Computed values

The reaction N-H* + AlCl3 → N-AlCl2* + HCl (first ligand exchange) on AlN(10-10) with NH$_{2}$ on every surface Al and H on every surface N, one per atom (surface supercell of 0.93 nm²) was studied in r2SCAN+rVV10, where its r(Al-N), bond formed, in the product geometry equals 1.80 Å.